DFT results

RuMgY (space group P-62m, hexagonal) | r2SCAN | incompressibility: 87 GPa
K2H2S (space group I4/mmm) | HSE06 | computed E_g: 4.5 eV